- a-HfO2 with OH coverage of 6.7 nm⁻², surface Hf atom (bonded to 6 O, and to Cl of the adsorbate; 3.1 Å below the adsorbate-free surface's top heavy atom) beside the adsorbed product of the step O-H* + ZrCl4 → O-ZrCl3* + HCl, adsorption density 0.84 nm⁻²: HSE06 ΔSCF on r²SCAN+rVV10 geometries (remark: its lab check passed, but had no case like this; one small patch, and a learned potential made the glass; its calibration, in a metal, may not carry over; the product may have lower forms; less sure for a transition metal in a compound) EB(Hf 4f7/2) (adsorbate-free surface E_vac = 0, calibrated to one experimental line) 21.07 eV